Within optB88-vdW//rev-vdW-DF2, O* on Ir(111) with 7.8 pre-adsorbed O* per nm² (1.03 nm² cell) (remark: the same calculation in rev-vdW-DF2 missed its lab check on clean surfaces) is found to have a formation energy with H2O(g) and H2(g) as reference states of 1.44 eV and a change in adsorption energy relative to the clean surface (positive = weaker binding) of 1.04 eV. CHCHC(O)CHCHCCH* on Mo(110) was studied in rev-vdW-DF2 (remark: this method missed its lab check), where its formation energy relative to CH4(g), H2O(g) and H2(g) equals 4.39 eV. Within optB88-vdW//rev-vdW-DF2, adsorbed Ni(CH3CH(CH2)NC(CH3)NCH(CH3)CH3) on NiAl(110) with mixed Al/Ni termination (remark: the same calculation in rev-vdW-DF2 missed its lab check) is found to have an E_f (vs. Ni(s), CH4(g), NH3(g), H2(g)) of 6.65 eV. Within r2SCAN, interstitial N2 in low-density a-InGaZnO4 (4.75 g/cm³) (at a site beside a void where it rests at charge 0 as an N2 molecule, with N bonded to no metal, and N bonded to no metal, Fermi level at the conduction band minimum, against N2 gas) (remark: a learned potential made the glass; not checked against measurements; without dispersion; one site in one model) is found to have a formation energy of the defect in the 0 charge state of -0.20 eV. Within HSE06, O-site Cl in amorphous In-Ga mixed oxide ([In]:[Ga] = 1:1) (at an O site originally bonded to Ga at 1.83 Å, In at 2.09 Å, In at 2.10 Å, Fermi level at the conduction band minimum, against ½Cl2 and ½O2) (remark: a learned potential made the glass; not checked against measurements; one site in one model) is found to have a formation energy of the defect in the +1 charge state of 2.19 eV. c-CCH(O)CH2CH2CCHCH2CH/Rh(111) was studied in r²SCAN+rVV10//rev-vdW-DF2 (remark: the same calculation in rev-vdW-DF2 missed its lab check; the slab's lower magnetic state isn't used), where its formation energy relative to H2O(g), CH4(g) and H2(g) equals 7.99 eV. BH2 adsorbed on W(110) was studied in r²SCAN+rVV10//rev-vdW-DF2 (remark: the same calculation in rev-vdW-DF2 missed its lab check), where its formation energy with BH3(g) and H2(g) as reference states equals -2.96 eV. RuF adsorbed on NH-precovered Ru(0001) with 9.8 NH per nm² (1.02 nm² cell) was studied in optB88-vdW//rev-vdW-DF2 (remark: the same calculation in rev-vdW-DF2 missed its lab check on clean surfaces), where its formation energy w.r.t. Ru(s) + HF(g) + H2(g) equals 1.03 eV and its change in adsorption energy relative to the clean surface (positive = weaker binding) equals 0.92 eV. V_O near the SiO2/Si(001) interface (3.1 Å into the amorphous SiO2 from interface 2, at a site bonded to 2 Si, Fermi level at the VBM of Si, against O2 molecules) was studied in HISS (remark: one site in one model; probably a metastable form; the defect moves or rebonds away from this site; not converged with the cell's size; not checked against measurements), where its formation energy, charge state +2 equals 7.36 eV. Within HSE06, interstitial hydrogen near the interface between amorphous Al2O3 and the underlying amorphous InGaZnO4 (0.1 Å into the amorphous Al2O3 from interface 2, bonded to 1 O at charge +1, bonded to 1 Ga at charge -1, Fermi level at the VBM of amorphous InGaZnO4, against H2 molecules) (remark: one site in one model; the H stays a proton, with its electrons on the stack's own atoms; not checked against measurements) is found to have a formation energy, charge state 0 of 1.78 eV. Within HISS, interstitial Cl in amorphous In-Ga-Zn oxide (In:Ga:Zn = 5:1:6) (at a site where it rests at charge -1 as a chloride ion, with Cl bonded to Zn at 2.32 Å, In at 2.52 Å, Zn at 2.60 Å, Zn at 2.79 Å, Fermi level at the conduction band minimum, against ½Cl2) (remark: a learned potential made the glass; not checked against measurements; one site in one model) is found to have a formation energy of the defect in the -1 charge state of -1.36 eV. CH2CN/δ-Ni2Si(100) (Ni-terminated, axes b < a < c) was studied in r²SCAN+rVV10//rev-vdW-DF2 (remark: the same calculation in rev-vdW-DF2 missed its lab check), where its formation energy relative to CH4(g), NH3(g) and H2(g) equals 2.85 eV. Si/Ti-terminated Ti5Si3(0001) with adsorbed CH3N was studied in optB88-vdW//rev-vdW-DF2 (remark: the same calculation in rev-vdW-DF2 missed its lab check; the program warned about an electronic state), where its formation energy relative to CH4(g), NH3(g) and H2(g) equals -1.37 eV. Within rev-vdW-DF2, SiH3SiH2 on Si-terminated CoSi2(111) with 6.3 preadsorbed CH2CHCH2 per nm² (1.12 nm² cell) (remark: this method missed its lab check on clean surfaces; the surface itself rearranges; the layer rearranges into a higher form than its reference, and a lower one may exist; the search may have missed a lower arrangement of the layer) is found to have a formation energy with SiH4(g) and H2(g) as reference states of 0.76 eV. Within DD-PBE0, F on O's site in amorphous In-Ga-Zn oxide (In:Ga:Zn = 1:2:1) (at an O site originally bonded to Ga at 1.86 Å, In at 2.06 Å, In at 2.16 Å, Fermi level at the conduction band minimum, against ½F2 and ½O2) (remark: a learned potential made the glass; not checked against measurements; one site in one model; may include the glass's own relaxation) is found to have a formation energy of the defect in the +1 charge state of -0.09 eV. Within DD-PBE0, a-In-Ga-Zn-O (In:Ga:Zn = 10:1:1) containing an O_i defect (at a site where it rests at charge 0 as a peroxide ion, with O bonded to In at 2.24 Å, Ga at 2.26 Å, In at 2.27 Å, and O bonded to In at 2.14 Å, In at 2.29 Å, Fermi level at the conduction band minimum, against ½O2) (remark: a learned potential made the glass; not checked against measurements, and a related check on crystals missed; one site in one model) is found to have a formation energy of the defect in the 0 charge state of 0.97 eV and a formation energy of the defect in the -2 charge state of -0.59 eV. Within HSE06, F on O's site in amorphous In-Ga-Zn oxide (In:Ga:Zn = 1:3:2) (at an O site originally bonded to Ga at 1.82 Å, Ga at 1.83 Å, Zn at 1.99 Å, Fermi level at the conduction band minimum, against ½F2 and ½O2) (remark: a learned potential made the glass; not checked against measurements; one site in one model) is found to have a formation energy of the defect in the +1 charge state of 0.07 eV. Within RPBE//rev-vdW-DF2, SiH3 adsorbed on the CH3-precovered (5.2 nm⁻²), Ni/Si-terminated NiSi(111) surface (1.16 nm² cell) (remark: the same calculation in rev-vdW-DF2 missed its lab check on clean surfaces) is found to have a formation energy with SiH4(g) and H2(g) as reference states of 0.36 eV and a change in adsorption energy relative to the clean surface (positive = weaker binding) of 0.89 eV. Within RPBE//rev-vdW-DF2, Ti(CH3)2Cl2 surface species on an Al3Ti(110) slab with aluminum termination (remark: the same calculation in rev-vdW-DF2 missed its lab check) is found to have an E_f (vs. Ti(s), CH4(g), HCl(g), H2(g)) of -1.69 eV. Within optB88-vdW//rev-vdW-DF2, Co(tmeda) adsorbed on Al/Co-terminated CoAl(110) (tmeda: tetramethylethylenediamine) (remark: the same calculation in rev-vdW-DF2 missed its lab check) is found to have an E_f (vs. Co(s), CH4(g), NH3(g), H2(g)) of 4.30 eV. Within optB88-vdW//rev-vdW-DF2, AlCpI adsorbed on Al-terminated θ-CuAl2(001) (remark: the same calculation in rev-vdW-DF2 missed its lab check) is found to have an E_f (vs. Al(s), CH4(g), HI(g), H2(g)) of 3.39 eV. Within optB88-vdW//rev-vdW-DF2, Al/Ir-terminated IrAl(110) with adsorbed AlH(CH2CHCH2) (remark: the same calculation in rev-vdW-DF2 missed its lab check) is found to have a formation energy w.r.t. Al(s) + CH4(g) + H2(g) of 0.81 eV. amorphous indium gallium oxide (In:Ga = 1:5) with self-trapped holes forming a peroxide defect of charge +2 (on atoms within a few Å of an O site at the top of the valence band, originally bonded to Ga at 1.77 Å, Ga at 1.81 Å, Fermi level at the conduction band minimum, against the perfect film) was studied in HISS (remark: a learned potential made the glass; not checked against measurements, and a related check on crystals missed; one site in one model), where its formation energy of the defect in the +2 charge state equals 4.91 eV. Within HSE06, interstitial O in amorphous In-Ga-Zn oxide (In:Ga:Zn = 2:1:1) (at a site where it rests at charge 0 as a peroxide ion, with O bonded to In at 2.25 Å, In at 2.30 Å, In at 2.63 Å, and O bonded to In at 2.18 Å, In at 2.29 Å, In at 2.30 Å, Fermi level at the conduction band minimum, against ½O2) (remark: a learned potential made the glass; not checked against measurements, and a related check on crystals missed; one site in one model; includes a lasting rearrangement of the glass) is found to have a formation energy of the defect in the 0 charge state of 1.06 eV and a formation energy of the defect in the -2 charge state of -0.99 eV. Sc(cyclo[C(CH2)CHCHCHCH])(MeCp) adsorbed on Sc/Si-terminated ScSi(010) (axes c < a < b) was studied in rev-vdW-DF2 (remark: this method missed its lab check), where its formation energy w.r.t. Sc(s) + CH4(g) + H2(g) equals 8.96 eV. MoO(NH2)Cl3 on Mo/N-terminated β-Mo2N(001) was studied in rev-vdW-DF2 (remark: this method missed its lab check), where its E_f [Mo(s)/HCl(g)/NH3(g)/H2O(g)/H2(g) references] equals -6.94 eV. Rh(C2H4)(CO)2 adsorbed on Al/Rh-terminated RhAl(110) was studied in r²SCAN+rVV10//rev-vdW-DF2 (remark: the same calculation in rev-vdW-DF2 missed its lab check), where its E_f (vs. Rh(s), CH4(g), H2O(g), H2(g)) equals 4.12 eV. Co/Si-terminated CoSi(100) with adsorbed Co(CO)2 was studied in optB88-vdW//rev-vdW-DF2 (remark: the same calculation in rev-vdW-DF2 missed its lab check), where its E_f (vs. Co(s), CH4(g), H2O(g), H2(g)) equals 2.09 eV. Within DD-PBE0, O-site N in amorphous In-Ga mixed oxide ([In]:[Ga] = 3:1) (at an O site originally bonded to Ga at 1.93 Å, In at 2.14 Å, In at 2.16 Å, In at 2.27 Å, Fermi level at the conduction band minimum, against ½N2 and ½O2) (remark: a learned potential made the glass; not checked against measurements, and a related check on crystals missed; a single hole may be bound too weakly; one site in one model) is found to have a formation energy of the defect in the 0 charge state of 4.76 eV. Within HISS, an O vacancy near the interface of amorphous Al2O3 on amorphous In3GaZn2O8 (2.0 Å into the amorphous Al2O3 from interface 1, at a site bonded to 2 Al + 1 In, Fermi level at the VBM of amorphous In3GaZn2O8, against O2 molecules) (remark: one site in one model; a nearby site is lower; a lower state of another sort isn't counted; a lower structure may be missing; not checked against measurements) is found to have a formation energy, charge state +2 of -1.72 eV.